Computed values

According to binary-encounter-Bethe (BEB) theory on Hartree-Fock orbitals with an ωB97M-V threshold, gaseous MoS2 (name: molybdenum disulfide) (remark: not checked against measurements; its ionization threshold is unsure; Hartree-Fock's electronic state may differ from DFT's) has a total electron impact ionisation cross-section at 10 eV of 0.364 Å², a total electron impact ionisation cross-section at 12 eV of 1.18 Å², a total electron impact ionisation cross-section at 15 eV of 3.34 Å², a total electron impact ionisation cross-section at 20 eV of 6.36 Å², a total electron impact ionisation cross-section at 30 eV of 9.79 Å² and a total electron impact ionisation cross-section at 50 eV of 12.0 Å².